Formula, Symmetry, Case, Functional, Result, experiment
ZrGeO4, No. 88, -, DFT-PBEsol, elastic stiffness c33 323.8 GPa; elastic stiffness c44 75.14 GPa; Poisson's ratio (Hill) 0.319; longitudinal sound velocity vl (polycrystalline) 7.561 km/s; transverse sound velocity vt of the polycrystalline aggregate 3.899 km/s; θD from the mean sound velocity 595.3 K, -
TiB2, No. 191, lattice parameters set to MgB2 values, DFT-PBEsol, "elastic stiffness c33 284.9 GPa; elastic stiffness c44 169.9 GPa; ħω_p (directional average) 3.478 eV; in-plane Drude plasma frequency 3.492 eV; intraband plasma energy for polarisation parallel to the c axis 3.450 eV; product of resistivity and electron mean free path, averaged over directions 24.51 10⁻¹⁶ Ω m²", "unstrained TiB2 (P6/mmm): C33 432 GPa (single crystal, dynamic resonance), C44 260 GPa (single crystal, dynamic resonance)"
Ta3Ru2Al, No. 123, -, DFT-r2SCAN, "elastic stiffness c33 274.1 GPa; elastic stiffness c44 86.96 GPa; ħω_p (directional average) 3.898 eV; in-plane Drude plasma frequency 4.558 eV; intraband plasma energy for polarisation parallel to the c axis 2.007 eV; product of resistivity and electron mean free path, averaged over directions 14.40 10⁻¹⁶ Ω m²", -
TiNb2CN2, No. 187, -, DFT-PBEsol, "elastic stiffness c33 786.4 GPa; elastic stiffness c44 119.6 GPa; ħω_p (directional average) 4.226 eV; in-plane Drude plasma frequency 4.438 eV; product of resistivity and electron mean free path, averaged over directions 9.216 10⁻¹⁶ Ω m²; (ρλ)_ab 8.182 10⁻¹⁶ Ω m²", -
TlYSe2, No. 166, -, DFT-PBEsol, elastic stiffness c33 78.10 GPa; elastic stiffness c44 31.12 GPa; Poisson's ratio (Hill) 0.257; longitudinal sound velocity vl (polycrystalline) 3.438 km/s; transverse sound velocity vt of the polycrystalline aggregate 1.967 km/s; θD from the mean sound velocity 214.9 K, -
chalcopyrite ZnSnP2, -, -, DFT-PBEsol, elastic stiffness c33 110.7 GPa; elastic stiffness c44 53.50 GPa; Poisson's ratio (Hill) 0.265; longitudinal sound velocity vl (polycrystalline) 5.269 km/s; transverse sound velocity vt of the polycrystalline aggregate 2.980 km/s; θD from the mean sound velocity 350.6 K, Debye temperature 352 K (chalcopyrite)
ZrHfN2, No. 187, -, DFT-PBEsol, "elastic stiffness c33 557.3 GPa; elastic stiffness c44 125.3 GPa; ħω_p (directional average) 5.046 eV; in-plane Drude plasma frequency 3.557 eV; intraband plasma energy for polarisation parallel to the c axis 7.147 eV; product of resistivity and electron mean free path, averaged over directions 13.11 10⁻¹⁶ Ω m²", -
BaCu2S2, No. 139, -, DFT-PBEsol, elastic stiffness c33 125.7 GPa; elastic stiffness c44 31.48 GPa; Poisson's ratio (Hill) 0.301; longitudinal sound velocity vl (polycrystalline) 4.562 km/s; transverse sound velocity vt of the polycrystalline aggregate 2.433 km/s; θD from the mean sound velocity 307.1 K, -